{"compound": "tetragonal Si3W5", "system": "(110) face", "method": "r²SCAN", "γ_surf [J m-2]": 2.35}